crystal; space group; case; method; remark; result
K2PuCl6; C2/m; S-on-Cl substitution (2-fold site), site fraction 1/24; hybrid DFT (HSE06); -; "computed highest occupied to lowest unoccupied eigenvalue gap 2.219 eV; total magnetic moment per cell 15 Bohr magnetons; max. atomic spin moment ms 4.251 Bohr magnetons"
kawazulite (Bi2Te2Se); -; Si-on-Te substitution, site fraction 1/14; HSE06+D3(BJ); doubtful: the k-points may have missed a band edge, or a crossing of bands; computed highest occupied to lowest unoccupied eigenvalue gap 0.553 eV